Calculated properties

DFT-PBE predicts that SrZrFe4 (F-43m) (at 12 GPa) has a highest spin moment of any atom of 1.885 μB. DFT-r2SCAN gives orthorhombic PbMnSiO4 (Pnma) a highest spin moment of any atom of 4.560 μB. DFT-PBE gives orthorhombic Ni2Cu9As3 (Amm2) a highest spin moment of any atom of 0.000 μB. PBEsol+U predicts that H4FeO2Cl2 (C2/m) (+1% biaxial strain in the (010) plane) has a highest spin moment of any atom of 3.775 μB. PBE+U predicts that Li3CrFe4O8 (C2/m) has a highest spin moment of any atom of 4.260 μB. PBE+U predicts that rhombohedral BiMnNi2O6 (R3) has a highest spin moment of any atom of 3.130 μB. DFT-r2SCAN gives Rb5Ni2FeO6 (I-42d) a highest spin moment of any atom of 3.780 μB. PBE+U predicts that orthorhombic Sr2YFe4O8 (Cmmm) has a highest spin moment of any atom of 4.050 μB. DFT-r2SCAN gives monoclinic MnNiP2O8 (P2_1/m) a highest spin moment of any atom of 3.120 μB. DFT-PBE gives rhombohedral Bi2RuFeO6 (R3) (-3% biaxial strain parallel to (0001)) a highest spin moment of any atom of 3.670 μB, a strain-induced change in total energy of 15.77 meV/atom and a direction-averaged in-plane stress σip (positive for tension) of -6.454 GPa. DFT-r2SCAN predicts that orthorhombic NiMoO3F2 (Cmcm) has a highest spin moment of any atom of 1.760 μB. DFT-PBE predicts that tetragonal LiVF4 (I4_1md) has a highest spin moment of any atom of 1.873 μB. DFT-PBEsol predicts that In2MnSnTe4 (I-42m) (-1.6% biaxial strain in the (001) plane) has a highest spin moment of any atom of 4.041 μB, a strain-induced change in total energy of 1.855 meV/atom and a direction-averaged in-plane stress σip (positive for tension) of -0.656 GPa. PBE+U gives orthorhombic FeNb2VO8 (Imm2) a highest spin moment of any atom of 4.290 μB. DFT-PBEsol predicts that tetragonal KNaFeF4 (I4mm) (+1% strain applied along the [001] axis) has a highest spin moment of any atom of 3.244 μB, a strain-induced change in total energy of 0.324 meV/atom and a uniaxial stress (+ tensile, − compressive) of 0.704 GPa. DFT-r2SCAN gives hexagonal MgCoIr3O8 (P6_3mc) a highest spin moment of any atom of 2.570 μB.